Computed values

| formula | symmetry | method | remark | result | experiment |
|---|---|---|---|---|---|
| SrCrO4 | P21/c | r2SCAN | - | κ_lat along the a axis at 300 K from the phonon Boltzmann equation in r2SCAN 1.58 W/(m·K); phonon thermal conductivity along b at 300 K from r²SCAN Boltzmann transport calculations 1.44 W/(m·K); lattice thermal conductivity along [001] at 300 K obtained by solving the BTE with r2SCAN force constants 1.52 W/(m·K); phonon MFP at 50% of cumulative κL at 300 K from the Boltzmann transport equation with r2SCAN 7.8 nm; lattice contribution to the thermal conductivity at 300 K (directional average, single isotope per element, r2SCAN + BTE) 1.45 W/(m·K); 4-phonon to total scattering rate ratio for heat-carrying modes (phonon BTE, r2SCAN, 300 K) 20.0 % | - |
| LiVF4 | #14 | r2SCAN | without scattering by spins | κ_lat along the a axis at 300 K from the phonon Boltzmann equation in r2SCAN 2.82 W/(m·K); phonon thermal conductivity along b at 300 K from r²SCAN Boltzmann transport calculations 4.14 W/(m·K); lattice thermal conductivity along [001] at 300 K obtained by solving the BTE with r2SCAN force constants 5.33 W/(m·K); lattice contribution to the thermal conductivity at 300 K (directional average, single isotope per element, r2SCAN + BTE) 4.06 W/(m·K); lattice thermal conductivity along the most conductive direction at 300 K (BTE, r2SCAN) 5.39 W/(m·K) | - |
| chalcopyrite MgGeAs2 | - | r2SCAN | - | κ_lat along the a axis at 300 K from the phonon Boltzmann equation in r2SCAN 15.28 W/(m·K); phonon thermal conductivity along b at 300 K from r²SCAN Boltzmann transport calculations 15.28 W/(m·K); lattice thermal conductivity along [001] at 300 K obtained by solving the BTE with r2SCAN force constants 17.16 W/(m·K); phonon MFP at 50% of cumulative κL at 300 K from the Boltzmann transport equation with r2SCAN 171.3 nm; lattice contribution to the thermal conductivity at 300 K (directional average, single isotope per element, r2SCAN + BTE) 16.27 W/(m·K); 4-phonon to total scattering rate ratio for heat-carrying modes (phonon BTE, r2SCAN, 300 K) 9.5 % | - |
| Hg2ZnS3 | Cmc21 | r²SCAN+rVV10 | - | κ_lat along the a axis at 300 K from the phonon Boltzmann equation in r2SCAN 0.56 W/(m·K); phonon thermal conductivity along b at 300 K from r²SCAN Boltzmann transport calculations 0.59 W/(m·K); lattice thermal conductivity along [001] at 300 K obtained by solving the BTE with r2SCAN force constants 0.88 W/(m·K); phonon MFP at 50% of cumulative κL at 300 K from the Boltzmann transport equation with r2SCAN 13.9 nm; lattice contribution to the thermal conductivity at 300 K (directional average, single isotope per element, r2SCAN + BTE) 0.68 W/(m·K); 4-phonon to total scattering rate ratio for heat-carrying modes (phonon BTE, r2SCAN, 300 K) 37.7 % | - |
| SrB2S4 | #14 | r2SCAN | - | κ_lat along the a axis at 300 K from the phonon Boltzmann equation in r2SCAN 1.79 W/(m·K); phonon thermal conductivity along b at 300 K from r²SCAN Boltzmann transport calculations 2.06 W/(m·K); lattice thermal conductivity along [001] at 300 K obtained by solving the BTE with r2SCAN force constants 2.89 W/(m·K); phonon MFP at 50% of cumulative κL at 300 K from the Boltzmann transport equation with r2SCAN 19.4 nm; lattice contribution to the thermal conductivity at 300 K (directional average, single isotope per element, r2SCAN + BTE) 2.18 W/(m·K); 4-phonon to total scattering rate ratio for heat-carrying modes (phonon BTE, r2SCAN, 300 K) 7.0 % | - |
| Pd12Cu6Te | #148 | r2SCAN | without scattering by electrons; metallic, and in good metals electrons carry most of the heat; the lattice part leaves out scattering by electrons, so may be too high | κ_lat along the a axis at 300 K from the phonon Boltzmann equation in r2SCAN 1.77 W/(m·K); phonon thermal conductivity along b at 300 K from r²SCAN Boltzmann transport calculations 1.77 W/(m·K); lattice thermal conductivity along [001] at 300 K obtained by solving the BTE with r2SCAN force constants 1.77 W/(m·K); lattice contribution to the thermal conductivity at 300 K (directional average, single isotope per element, r2SCAN + BTE) 1.77 W/(m·K); lattice thermal conductivity along the most conductive direction at 300 K (BTE, r2SCAN) 1.77 W/(m·K) | - |
| ZnIn2SnP4 | #121 | r²SCAN+rVV10 | - | κ_lat along the a axis at 300 K from the phonon Boltzmann equation in r2SCAN 39.71 W/(m·K); phonon thermal conductivity along b at 300 K from r²SCAN Boltzmann transport calculations 39.71 W/(m·K); lattice thermal conductivity along [001] at 300 K obtained by solving the BTE with r2SCAN force constants 39.73 W/(m·K); phonon MFP at 50% of cumulative κL at 300 K from the Boltzmann transport equation with r2SCAN 456.1 nm; lattice contribution to the thermal conductivity at 300 K (directional average, single isotope per element, r2SCAN + BTE) 42.28 W/(m·K); 4-phonon to total scattering rate ratio for heat-carrying modes (phonon BTE, r2SCAN, 300 K) 21.3 % | - |
| Bi2Te3 | #166 | r²SCAN+rVV10 | - | κ_lat along the a axis at 300 K from the phonon Boltzmann equation in r2SCAN 2.20 W/(m·K); phonon thermal conductivity along b at 300 K from r²SCAN Boltzmann transport calculations 2.20 W/(m·K); lattice thermal conductivity along [001] at 300 K obtained by solving the BTE with r2SCAN force constants 0.75 W/(m·K); phonon MFP at 50% of cumulative κL at 300 K from the Boltzmann transport equation with r2SCAN 24.1 nm; lattice contribution to the thermal conductivity at 300 K (directional average, single isotope per element, r2SCAN + BTE) 1.73 W/(m·K); 4-phonon to total scattering rate ratio for heat-carrying modes (phonon BTE, r2SCAN, 300 K) 9.0 % | thermal conductivity = 0.015 W/(cm K), or 1.5 W/(m K) (in the basal plane, 298 K), thermal conductivity = 1.01 W/(m K) (single crystal, along c, lattice part) |